the magnesium beryllium telluride MgBeTe₂ (space group Pna2₁) was studied in r2SCAN+rVV10, where its hole mass in the heaviest direction equals 1.37 mₑ, its holes' distance to the next band at their edge equals 0.06 eV, its holes' least distance to the next band, among the states near their edge equals 0.00 eV and its distance from the holes' edge to the other spin's equals 0.00 eV.
Within r2SCAN, the yttrium gold aluminum oxide Y₂AuAlO₅ (space group P31m) (remark: or more) is found to have a hole mass in the heaviest direction of 50 mₑ.
Ag₂GeHgS₄ (space group Pc) was studied in r2SCAN, where its hole mass in the heaviest direction equals 1.60 mₑ, its holes' distance to the next band at their edge equals 0.03 eV, its holes' least distance to the next band, among the states near their edge equals 0.00 eV and its distance from the holes' edge to the other spin's equals 0.00 eV.
MgBe4Se2S3 (space group Imm2) was studied in r2SCAN+rVV10 (remark: or more), where its hole mass in the heaviest direction equals 50 mₑ.
Be₇C₄N₁₄Si₁₁ (space group Pmc2₁) was studied in a calculation of effective masses (r2SCAN on HSE06's structure, without spin-orbit coupling) (remark: or more), where its hole mass in the heaviest direction equals 50 mₑ.
Be₂SSe₃Zn₂ (space group Pmn2₁) was studied in r2SCAN, where its hole mass in the heaviest direction equals 1.92 mₑ, its holes' distance to the next band at their edge equals 0.25 eV, its holes' least distance to the next band, among the states near their edge equals 0.16 eV and its distance from the holes' edge to the other spin's equals 0.00 eV.
Within r2SCAN, Mg3Be8Al6Ge2N16 (space group P-3m1) (remark: or more) is found to have a hole mass in the heaviest direction of 50 mₑ.
Within r2SCAN, the cesium gallium selenide CsGaSe₂ (space group C2/c) is found to have a hole mass in the heaviest direction of 19.24 mₑ, a holes' distance to the next band at their edge of 0.28 eV, a holes' least distance to the next band, among the states near their edge of 0.12 eV and a distance from the holes' edge to the other spin's of 0.00 eV.
Within r2SCAN, Ca4MgSn5F30 (space group P-1) (remark: or more) is found to have a hole mass in the heaviest direction of 50 mₑ.
AlGa₃O₁₆Sm₄Sr₄ (space group P4mm) was studied in r2SCAN (remark: or more), where its hole mass in the heaviest direction equals 50 mₑ.